crystal & symmetry & case & method & remark & E$_{strain}$ [meV per atom] & uniaxial stress (tension positive) [GPa] \\
\hline
In$_{5}$GaAs$_{2}$Sb$_{4}$ & Pm & under uniaxial strain of +1% in the [010] direction & PET-OMAD-S (machine-learned potential) & doubtful: this method may have relaxed the cell to another structure than the given one & 1.442 & 0.345 \\